DFT results

Q: What does LDA give for Cu3Al2GaO6 [C2/m]?
A: The enthalpy of mixing ΔH_mix from the R-3m end members CuGaO2 and CuAlO2 is 5.668 meV atom⁻¹.